Computed values

a-InGaZnO4 at a low density of 5.53 g/cm³, In atom (bonded to 5 O at 2.05 to 2.34 Å), quenched structure 7, no defects
functional: r2SCAN with semicore states
remark: such values missed their lab check, which had only other elements; a learned potential made the glass
¹¹⁵In nuclear quadrupole coupling constant (C_Q): -300 MHz